Compound & Space group & System & experiment & Method & Surface energy [J/m²] \\
\hline
calcium carbonate (CaCO$_{3}$) & R3m & (11-20)-oriented surface & CaCO3 (R-3c): surface energy 0.23 J/m² (single crystal, 298 K) & r²SCAN & 0.50 \\